{"formula": "MgPd6Ag5", "sg": "No. 65", "case": "(010)-oriented surface, 18.0 Å film", "xc": "GGA-PBEsol", "specific surface energy [J m-2]": 1.47}
{"formula": "TaGeSb", "sg": "No. 129", "case": "(100)-oriented surface, 5.6 Å film", "xc": "PET-OMAD-S (machine-learned potential)", "specific surface energy [J m-2]": 1.66}
{"formula": "Ni2As", "sg": "No. 225", "case": "(111)-oriented surface, 15.6 Å film", "xc": "GGA-PBEsol", "specific surface energy [J m-2]": 1.02}
{"formula": "InP (indium(III) phosphide)", "sg": "No. 136", "case": "(001)-oriented surface, 14.6 Å film", "xc": "HSE06", "specific surface energy [J m-2]": 0.66, "experiment": "InP (F-43m): surface energy = 0.86 J/m² ((110) face, fracture surface energy)"}
{"formula": "CoPt2Ni", "sg": "No. 166", "case": "(11-20)-oriented surface, 5.3 Å film", "xc": "HISS", "remark": "doubtful: it includes the strain energy of another functional's geometry", "specific surface energy [J m-2]": 2.01}
{"formula": "BaLa2O2", "sg": "No. 139", "case": "(101)-oriented surface, 12.2 Å film", "xc": "r²SCAN", "specific surface energy [J m-2]": 0.56}
{"formula": "Cd2OTe", "sg": "I-42d", "case": "(110) surface, 6.1 Å film", "xc": "LDA", "remark": "doubtful: it includes the strain energy of another functional's geometry", "specific surface energy [J m-2]": 0.52}
{"formula": "CsHgBrI2", "sg": "No. 11", "case": "(010)-oriented surface, 10.1 Å film", "xc": "GGA-PBEsol", "specific surface energy [J m-2]": 0.07}
{"formula": "NbWMo3", "sg": "No. 107", "case": "(110)-oriented surface, 4.5 Å film", "xc": "r²SCAN+SOC", "remark": "doubtful: it includes the strain energy of another functional's geometry", "specific surface energy [J m-2]": 2.96}
{"formula": "VWMoRu", "sg": "No. 216", "case": "(110)-oriented surface, 8.7 Å film", "xc": "HSE06", "remark": "doubtful: it includes the strain energy of another functional's geometry", "specific surface energy [J m-2]": 3.05}
{"formula": "InAl2BAs4", "sg": "No. 160", "case": "(11-20)-oriented surface, 3.9 Å film", "xc": "LDA", "remark": "doubtful: it includes the strain energy of another functional's geometry", "specific surface energy [J m-2]": 0.51}
{"formula": "Ta2Si (ditantalum silicide)", "sg": "No. 140", "case": "(100)-oriented surface, 6.1 Å film", "xc": "GGA-PBEsol", "specific surface energy [J m-2]": 3.52}
{"formula": "BaAl2Ge2", "sg": "I4/mmm", "case": "(100) surface, 4.3 Å film", "xc": "HSE06", "remark": "doubtful: it includes the strain energy of another functional's geometry", "specific surface energy [J m-2]": 0.90}
{"formula": "Ga2GeTe", "sg": "No. 122", "case": "(110)-oriented surface, 4.2 Å film", "xc": "GGA-PBEsol", "specific surface energy [J m-2]": 0.49}
{"formula": "ScSnO2", "sg": "No. 166", "case": "(11-20)-oriented surface, 8.0 Å film", "xc": "MACE-MPA-0 (machine-learned potential)", "specific surface energy [J m-2]": 1.00}
{"formula": "Ta7Fe6", "sg": "R-3m", "case": "(10-11) surface, 12.5 Å film", "xc": "EAM (force field)", "specific surface energy [J m-2]": 2.46}